DFT results

At the PBEsol ΔSCF on r2SCAN+rVV10 geometries level, a C atom (in C4H8O; bonded to 2 H and 2 C; C-C 1.51 to 1.52 Å) of reacted butanal (inserted into a surface Si-O bond) on SiO₂ (amorphous, 4.1 surface OH per nm²) (0.69 nm⁻² coverage) (remark: not checked against measurements; one small patch, and a learned potential made the glass; the surface is metastable, as it has a lower form; other products may be lower) shows a core-level C 1s binding-energy shift (relative to C bonded to 2 H and 2 C in gaseous butanal, 1.50 and 1.52 Å from its heavy neighbours) of -0.71 eV.